Computed values

* La4Ni3O8 (space group I4/mmm): v2-sregTM density of states within about 0.4 eV of the Fermi energy 0.239 states/eV per atom
* Ni<sub>2</sub>Ta<sub>3</sub> (space group I4/mmm), neutral Ta monovacancy (V<sub>Ta</sub>) (14-fold site), 25-atom supercell: DFT (LDA) density of states within about 0.4 eV of the Fermi energy 0.821 states/eV per atom
* ZrAu6Ag (space group C2/m), neutral Au vacancy (next to 2 Ag, 8 Au and 2 Zr), 32-atom cell: DFT-HSE06 density of states within about 0.4 eV of the Fermi energy 0.336 states/eV per atom
* CaYTeSe (space group R3m): rMS-RPBEl density of states within about 0.4 eV of the Fermi energy 0.386 states/eV per atom
* TaTi<sub>2</sub>B<sub>6</sub> (space group P-31m), neutral B monovacancy (V<sub>B</sub>), 27-atom supercell: DFT-PBEsol density of states within about 0.4 eV of the Fermi energy 0.160 states/eV per atom
* L12 PbPt<sub>3</sub>: DFT-PBEsol density of states within about 0.4 eV of the Fermi energy 0.343 states/eV per atom, arithmetic mean of the Voigt and Reuss shear moduli 52.63 GPa, VRH-averaged elastic modulus E 145.4 GPa, elastic stiffness constant C<sub>11</sub> 255.3 GPa, elastic stiffness constant C<sub>12</sub> 179.0 GPa, elastic stiffness constant C<sub>44</sub> 65.32 GPa
* IrFe<sub>7</sub> (space group I4/mmm), neutral Fe monovacancy (V<sub>Fe</sub>) (site 3 of 3), 32-atom supercell: MS0 density of states within about 0.4 eV of the Fermi energy 0.816 states/eV per atom, spin polarization near E<sub>F</sub> -5.55 %, M<sub>tot</sub> per cell 74.52 Bohr magnetons, highest spin magnetic moment among all atomic sites 2.872 Bohr magnetons
* Ni<sub>2</sub>As (space group Fm-3m), Pt dopant on a Ni site (Pt<sub>Ni</sub>), site fraction 1/16: DFT-r2SCAN density of states within about 0.4 eV of the Fermi energy 0.781 states/eV per atom
* BaAs<sub>3</sub> (space group C2/m): DFT-PBEsol density of states within about 0.4 eV of the Fermi energy 0.157 states/eV per atom
* Sc<sub>3</sub>P (space group Pnma): SCAN+rVV10 density of states within about 0.4 eV of the Fermi energy 0.909 states/eV per atom
* InAu<sub>4</sub> (space group C2/m), neutral In-on-Au antisite (In<sub>Au</sub>), 30-atom supercell: DFT-r2SCAN density of states within about 0.4 eV of the Fermi energy 0.252 states/eV per atom
* Rh<sub>3</sub>Ir<sub>3</sub>Mo<sub>2</sub> (space group P-6m2), neutral Mo-on-Ir antisite (Mo<sub>Ir</sub>), 24-atom supercell: DFT-HSE06 density of states within about 0.4 eV of the Fermi energy 0.503 states/eV per atom